film of tetragonal GeO2(100) on orthorhombic MgB7(011) / r2SCAN+rVV10 / work of interfacial separation: 2.00 J/m^2 / shortest distance across the interface: 1.49 Å / interface dipole barrier: 0.493 eV
Fm-3m Pt(111) on Pmn21 Cu3PSe4(010) / r2SCAN+rVV10 (remark: this method failed a lab check: work of separation) / work of interfacial separation: 1.81 J/m^2